Formula & System & Functional & Remark & Initial-state O 1s binding-energy shift (relative to its element's mean in the defect-free film) [eV] & Initial-state O 1s binding-energy shift (relative to the same atom without the defect) [eV] \\
\hline
amorphous InGaZnO4 & O atom (neighbours Ga at 1.92 Å (which has 5 O), Zn at 1.92 Å (3 O), Zn at 1.97 Å (4 O); 3.32 Å from the defect) at an O vacancy (charge 0; the missing O was bonded to 1 In, 1 Ga and 2 Zn; nearest metals Ga at 1.8 Å, In at 2.3 Å, Zn at 2.5 Å, Zn at 2.5 Å and Zn at 3.2 Å) & r2SCAN & not checked against measurements; a learned potential made the glass; with the core hole its sign may differ & 0.24 & 0.78 \\